First-principles data

[PET-OMAD-S (machine-learned potential)] Ru5Ir (Cmmm, orthorhombic), -3% biaxial strain in the (001) plane, other dimensions held: total energy per atom referenced to zero strain = 64.83 meV atom⁻¹, average in-plane stress (tensile positive) = -28.10 GPa